DFT (PBEsol) run on H diffusion along the coincidence interface of Rh(111) with bcc Ta(110), 6:5 coincidence cell, rotation angle 19.5°, Ta strained by -0.4% and -2.4% (remark: the same calculation in r2SCAN missed its lab check; an idealized interface; the defect probably lies lower away from the interface) finished: interstitial H migration energy along [-101] = 0.53 eV, interstitial H migration energy along [1-21] = 0.53 eV
DFT (PBEsol) run on H diffusion along the coincidence interface of Cu(111) with C-terminated 3C-SiC(-1-1-1), matched at 13:9 surface cells, rotated by 13.9°, SiC strained by -1.4% and -1.4% (remark: the same calculation in r2SCAN missed its lab check; an idealized interface) finished: interstitial H migration energy along [-101] = 0.37 eV, interstitial H migration energy along [1-21] = 0.37 eV
DFT (r2SCAN) run on H diffusion along the coincidence interface of Ru(0001) with β-Si3N4(0001), 25:3 lattice match, 30° rotation, strains of 2.6% and 2.6% in Si3N4 (remark: this method missed its lab check; an idealized interface) finished: interstitial H migration energy along [2-1-10] = 0.93 eV, interstitial H migration energy along [01-10] = 0.93 eV
DFT (r2SCAN) run on H diffusion in bulk Ir (remark: this method missed its lab check) finished: migration barrier of interstitial H = 0.30 eV
DFT (PBEsol) run on H diffusion along the coincidence interface of Mo(110) with N-terminated wurtzite AlN(000-1), 6:5 lattice match, 19.5° rotation, strains of 1.4% and -0.6% in AlN (remark: the same calculation in r2SCAN missed its lab check; an idealized interface) finished: interstitial H migration energy along [-111] = 0.70 eV, interstitial H migration energy along [1-12] = 0.70 eV
DFT (r2SCAN) run on H lattice diffusion in bcc Nb (remark: this method missed its lab check) finished: migration barrier of interstitial H = 0.15 eV
DFT (r2SCAN) run on H diffusion along the coincidence interface between Mo (110) and the (0001) face of β-Si3N4, 15:2 lattice match, 19.5° rotation, strains of 3.6% and 1.5% in Si3N4 (remark: this method missed its lab check; an idealized interface) finished: interstitial H migration energy along [-111] = 1.17 eV, interstitial H migration energy along [1-12] = 0.87 eV
DFT (r2SCAN) run on H diffusion along the coincidence interface of Cu(111) with N-terminated wurtzite AlN(000-1), 13:9 lattice match, 13.9° rotation, strains of -2.2% and -2.2% in AlN (remark: this method missed its lab check; an idealized interface; some host atoms leave their sites in the lowest form; the cell's two interfaces act on each other across the thin layer) finished: interstitial H migration energy along [-101] = 0.93 eV, interstitial H migration energy along [1-21] = 0.93 eV
RPBE+D4 run on H diffusion along the coincidence interface of Rh(111) with two sheets of graphene, matched at 13:16 surface cells, rotated by 13.9°, graphene strained by -1.6% and -1.6% (remark: the same calculation in r2SCAN missed its lab check; an idealized interface; its electronic state is unsure; its dispersion energy is unsure) finished: interstitial H migration energy along [-101] = 0.22 eV, interstitial H migration energy along [1-21] = 0.22 eV
RPBE run on H grain boundary diffusion along the Σ9 (221)[1-10] symmetric tilt boundary in fcc Cu (remark: the same calculation in r2SCAN missed its lab check) finished: interstitial H migration energy along [1-10] = 0.15 eV, interstitial H migration energy along [11-4] = 0.36 eV